First-principles data

HSE06 hybrid DFT gives PdIr2Ba (space group R3m) a formation enthalpy of -0.17 eV/atom. DFT-LDA predicts that ordered Ba0.5Sr0.5Ga (space group P4/mmm) has a formation enthalpy of -0.44 eV/atom. r2SCAN+rVV10 gives SnLiBr3 (space group P21/m) a formation enthalpy of -1.34 eV/atom. TPSS gives Pb3Ge5 (space group Amm2) (remark: doubtful: it includes the strain energy of another functional's geometry) a formation enthalpy of 0.29 eV/atom. r2SCAN+D3(BJ) predicts that Al4CdZnO8 (space group C2/m) has a formation enthalpy of -2.66 eV/atom. LAK predicts that LaSeF (space group R-3m) (remark: doubtful: it includes the strain energy of another functional's geometry) has a formation enthalpy of -3.31 eV/atom. optB86b-vdW predicts that Li3VO4 (space group I-42m) has a formation enthalpy of -2.54 eV/atom. r2SCAN meta-GGA predicts that Cu2SrGeS2Se2 (space group C2) has a formation enthalpy of -0.86 eV/atom. HSE06 hybrid DFT gives VNbO5 (space group P4/nmm) a formation enthalpy of -2.59 eV/atom. SCAN+rVV10 gives Te4As3PSe2 (space group Cm) a formation enthalpy of 0.00 eV/atom. r2SCAN+SOC gives Pt3Ge (space group I4/mcm) a formation enthalpy of -0.27 eV/atom. r2SCAN+SOC gives ZrHf4S9Te (space group P3m1) (remark: doubtful: it includes the strain energy of another functional's geometry) a formation enthalpy of -1.73 eV/atom. mBEEF gives AuVHf2 (space group P4/mmm) a formation enthalpy of -0.31 eV/atom. r2SCAN+rVV10 gives Pb2Cs2O3 (space group I213) a formation enthalpy of -1.44 eV/atom. r2SCAN+rVV10 predicts that Cu8Ni (space group I4/mmm) has a formation enthalpy of 0.01 eV/atom. mBEEF predicts that Bi2Si2O7 (space group C2/m) has a formation enthalpy of -2.28 eV/atom. SOGGA gives LaNiGa3 (space group I4mm) a formation enthalpy of -0.66 eV/atom. WC predicts that Mg2Sr3BaAs3P (space group Cm) (remark: doubtful: it includes the strain energy of another functional's geometry) has a formation enthalpy of -1.06 eV/atom. r2SCAN+SOC predicts that In2AlN2Sb (space group P3m1) has a formation enthalpy of -0.24 eV/atom. r2SCAN+SOC predicts that WMo2Al (space group P42/mmc) has a formation enthalpy of -0.19 eV/atom. DFT-LDA gives HfPtPd2 (space group I4/mmm) a formation enthalpy of -0.94 eV/atom. DFT-LDA predicts that Sc2SbSe (space group R-3m) has a formation enthalpy of -1.42 eV/atom. DFT (PBEsol) gives ZnGe (space group Cmc21) a formation enthalpy of 0.21 eV/atom. PET-OMAD-S (machine-learned potential) predicts that Cd2Sn2AsP2Sb (space group C2) has a formation enthalpy of -0.04 eV/atom.